Calculated properties

MgNbRuRh (F-43m) by DFT-r2SCAN => unscreened Drude plasma energy 1.76 eV, lowest plasmon frequency 14.77 eV, opaque-surface solar absorptance α_sol 42 %, VLT (10 nm film) 15 %, interband ε_2 averaged over 800–2500 nm 43
SrAg2Au (Cmcm) by DFT-r2SCAN => unscreened Drude plasma energy 4.35 eV, minimum Drude plasma frequency over polarization directions 3.19 eV, lowest plasmon frequency 6.77 eV, −ε′/ε″ (633 nm) 0.65, opaque-surface solar absorptance α_sol 35 %, VLT (10 nm film) 32 %
HfMnPt2 (P4/mmm) by DFT-r2SCAN => unscreened Drude plasma energy 5.34 eV, minimum Drude plasma frequency over polarization directions 3.46 eV, opaque-surface solar absorptance α_sol 45 %, VLT (10 nm film) 25 %, hyperbolic window width 0.00 eV, interband ε_2 averaged over 800–2500 nm 21
HfNb3 (Cmcm) by DFT-r2SCAN => unscreened Drude plasma energy 5.25 eV, minimum Drude plasma frequency over polarization directions 5.05 eV, lowest plasmon frequency 13.23 eV, −ε′/ε″ (633 nm) 0.64, opaque-surface solar absorptance α_sol 31 %, VLT (10 nm film) 30 %
La8PtZn2 (C2/m) by DFT-r2SCAN => unscreened Drude plasma energy 2.27 eV, minimum Drude plasma frequency over polarization directions 2.02 eV, lowest plasmon frequency 10.79 eV, −ε′/ε″ (633 nm) 0.50, opaque-surface solar absorptance α_sol 33 %, VLT (10 nm film) 20 %
K2Ag2Au (Immm) by DFT-r2SCAN => unscreened Drude plasma energy 4.11 eV, minimum Drude plasma frequency over polarization directions 2.86 eV, lowest plasmon frequency 6.37 eV, −ε′/ε″ (633 nm) 0.86, opaque-surface solar absorptance α_sol 48 %, VLT (10 nm film) 55 %
Mg3NiPt2In3 (P-62m) by DFT-r2SCAN => unscreened Drude plasma energy 5.33 eV, minimum Drude plasma frequency over polarization directions 4.90 eV, lowest plasmon frequency 12.83 eV, −ε′/ε″ (633 nm) 0.77, opaque-surface solar absorptance α_sol 29 %, VLT (10 nm film) 27 %
CaAg4ZnIn2 (R-3m) by DFT-r2SCAN => unscreened Drude plasma energy 6.58 eV, minimum Drude plasma frequency over polarization directions 5.79 eV, lowest plasmon frequency 10.22 eV, −ε′/ε″ (633 nm) 0.80, opaque-surface solar absorptance α_sol 25 %, VLT (10 nm film) 25 %
Y3Zn2In2 (C2/m) by DFT-r2SCAN => unscreened Drude plasma energy 3.12 eV, minimum Drude plasma frequency over polarization directions 2.33 eV, lowest plasmon frequency 12.60 eV, −ε′/ε″ (633 nm) 0.42, opaque-surface solar absorptance α_sol 44 %, VLT (10 nm film) 45 %
TiNbFe2 (P4/mmm) by DFT-r2SCAN => unscreened Drude plasma energy 5.33 eV, minimum Drude plasma frequency over polarization directions 5.26 eV, lowest plasmon frequency 15.56 eV, opaque-surface solar absorptance α_sol 42 %, VLT (10 nm film) 21 %, hyperbolic window width 0.00 eV
TaVW2 (Fm-3m) by DFT-r2SCAN => unscreened Drude plasma energy 7.61 eV, lowest plasmon frequency 15.43 eV, opaque-surface solar absorptance α_sol 35 %, VLT (10 nm film) 18 %, interband ε_2 averaged over 800–2500 nm 24
Sc2Rh3In (P4/mmm) by DFT-r2SCAN => unscreened Drude plasma energy 2.94 eV, minimum Drude plasma frequency over polarization directions 1.61 eV, lowest plasmon frequency 12.20 eV, −ε′/ε″ (633 nm) 0.15, opaque-surface solar absorptance α_sol 45 %, VLT (10 nm film) 37 %
ordered LaNi2Sn1.5Ge0.5 (P-4m2) by DFT-r2SCAN => unscreened Drude plasma energy 4.25 eV, minimum Drude plasma frequency over polarization directions 3.35 eV, lowest plasmon frequency 14.03 eV, −ε′/ε″ (633 nm) 0.11, opaque-surface solar absorptance α_sol 45 %, VLT (10 nm film) 37 %
Fe3Al (P63/mmc) by DFT-r2SCAN => unscreened Drude plasma energy 4.72 eV, minimum Drude plasma frequency over polarization directions 3.89 eV, lowest plasmon frequency 18.22 eV, −ε′/ε″ (633 nm) 0.20, opaque-surface solar absorptance α_sol 38 %, VLT (10 nm film) 21 %
InTa2Se4 (Imm2) by r2SCAN+rVV10 => unscreened Drude plasma energy 2.17 eV, minimum Drude plasma frequency over polarization directions 0.45 eV, lowest plasmon frequency 19.37 eV, opaque-surface solar absorptance α_sol 67 %, VLT (10 nm film) 49 %, hyperbolic window width 0.29 eV
CaY3Co (Pm-3m) by DFT-r2SCAN => unscreened Drude plasma energy 2.38 eV, lowest plasmon frequency 10.83 eV, −ε′/ε″ (633 nm) 0.23, opaque-surface solar absorptance α_sol 44 %, VLT (10 nm film) 30 %, interband ε_2 averaged over 800–2500 nm 27
La3Mg3PtAu2 (P-62m) by DFT-r2SCAN => unscreened Drude plasma energy 3.63 eV, minimum Drude plasma frequency over polarization directions 3.32 eV, lowest plasmon frequency 11.21 eV, −ε′/ε″ (633 nm) 0.56, opaque-surface solar absorptance α_sol 37 %, VLT (10 nm film) 32 %
LaMg4Ir (Pmma) by DFT-r2SCAN => unscreened Drude plasma energy 3.42 eV, minimum Drude plasma frequency over polarization directions 2.71 eV, lowest plasmon frequency 11.16 eV, −ε′/ε″ (633 nm) 0.66, opaque-surface solar absorptance α_sol 37 %, VLT (10 nm film) 35 %
Ba3BiTe2O9 (P-3m1) by DFT-r2SCAN => unscreened Drude plasma energy 2.65 eV, minimum Drude plasma frequency over polarization directions 2.45 eV, lowest plasmon frequency 0.97 eV, interband threshold energy E_ib 1.14 eV, width Δ(ħω) of the transparency band above the plasmon 0.17 eV, opaque-surface solar absorptance α_sol 76 %
MgRh6Al5 (Immm) by DFT-r2SCAN => unscreened Drude plasma energy 4.53 eV, minimum Drude plasma frequency over polarization directions 4.41 eV, lowest plasmon frequency 19.50 eV, opaque-surface solar absorptance α_sol 46 %, VLT (10 nm film) 27 %, hyperbolic window width 0.00 eV
Zr6SnTe (Pm-3) by DFT-r2SCAN => unscreened Drude plasma energy 3.80 eV, lowest plasmon frequency 17.35 eV, −ε′/ε″ (633 nm) 0.18, opaque-surface solar absorptance α_sol 39 %, VLT (10 nm film) 24 %, interband ε_2 averaged over 800–2500 nm 40
CaAu2Al2 (I4/mmm) by DFT-r2SCAN => unscreened Drude plasma energy 6.31 eV, minimum Drude plasma frequency over polarization directions 5.38 eV, lowest plasmon frequency 8.44 eV, −ε′/ε″ (633 nm) 1.2, opaque-surface solar absorptance α_sol 28 %, VLT (10 nm film) 35 %
ordered Hf0.75Zr0.125Ti0.125 (Amm2) by DFT-r2SCAN => unscreened Drude plasma energy 3.86 eV, lowest plasmon frequency 17.09 eV, opaque-surface solar absorptance α_sol 41 %, VLT (10 nm film) 17 %, hyperbolic window width 0.00 eV, interband ε_2 averaged over 800–2500 nm 34
LaPtPO (P4/nmm) by DFT-r2SCAN => unscreened Drude plasma energy 4.39 eV, minimum Drude plasma frequency over polarization directions 0.49 eV, lowest plasmon frequency 1.87 eV, width Δ(ħω) of the transparency band above the plasmon 0.36 eV, opaque-surface solar absorptance α_sol 55 %, VLT (10 nm film) 73 %
Ba3Rh2Sn4 (C2/m) by DFT-r2SCAN => unscreened Drude plasma energy 2.33 eV, minimum Drude plasma frequency over polarization directions 1.75 eV, lowest plasmon frequency 11.02 eV, opaque-surface solar absorptance α_sol 53 %, VLT (10 nm film) 35 %, hyperbolic window width 0.00 eV
Sn4AsTe2Se (P2/m) by r2SCAN+rVV10 => unscreened Drude plasma energy 4.12 eV, minimum Drude plasma frequency over polarization directions 3.91 eV, lowest plasmon frequency 15.30 eV, −ε′/ε″ (633 nm) 0.36, opaque-surface solar absorptance α_sol 33 %, VLT (10 nm film) 11 %
Mg4Pt2AgAu (R-3m) by DFT-r2SCAN => unscreened Drude plasma energy 7.26 eV, minimum Drude plasma frequency over polarization directions 7.17 eV, lowest plasmon frequency 14.33 eV, −ε′/ε″ (633 nm) 1.0, opaque-surface solar absorptance α_sol 20 %, VLT (10 nm film) 27 %
AgAu2Bi2 (P4/mbm) by DFT-r2SCAN => unscreened Drude plasma energy 5.84 eV, minimum Drude plasma frequency over polarization directions 5.48 eV, lowest plasmon frequency 11.01 eV, −ε′/ε″ (633 nm) 0.45, opaque-surface solar absorptance α_sol 30 %, VLT (10 nm film) 18 %
CaYGa3 (Cmcm) by DFT-r2SCAN => unscreened Drude plasma energy 2.66 eV, minimum Drude plasma frequency over polarization directions 1.88 eV, lowest plasmon frequency 13.43 eV, opaque-surface solar absorptance α_sol 51 %, VLT (10 nm film) 32 %, hyperbolic window width 0.00 eV
La2AlGe2 (C2/m) by DFT-r2SCAN => unscreened Drude plasma energy 2.10 eV, minimum Drude plasma frequency over polarization directions 1.92 eV, lowest plasmon frequency 13.30 eV, opaque-surface solar absorptance α_sol 50 %, VLT (10 nm film) 26 %, hyperbolic window width 0.00 eV
MgIr2Al (P4/mmm) by DFT-r2SCAN => unscreened Drude plasma energy 7.17 eV, lowest plasmon frequency 19.78 eV, opaque-surface solar absorptance α_sol 37 %, VLT (10 nm film) 33 %, hyperbolic window width 0.00 eV, interband ε_2 averaged over 800–2500 nm 6.2
Ca4Zn2Ga (R-3m) by DFT-r2SCAN => unscreened Drude plasma energy 3.28 eV, lowest plasmon frequency 9.68 eV, −ε′/ε″ (633 nm) 1.1, opaque-surface solar absorptance α_sol 32 %, VLT (10 nm film) 44 %, hyperbolic window width 0.00 eV